a Si dangling bond (backed by two Si and one O) near the interface of SiO2 on Si(001), 1.2 Å into the Si from interface 1, total charge 0, reaction: Si• + NH3 → Si-NH2 + H by r²SCAN (remark: one path at one site in one model; the released atom ends up bonded, not free; an end point may not be fully relaxed; more than one step, with one saddle converged; not checked against measurements) → transition-state energy, ETS, with the bare neutral dangling bond and NH3 in the gas phase as the energy zero 0.29 eV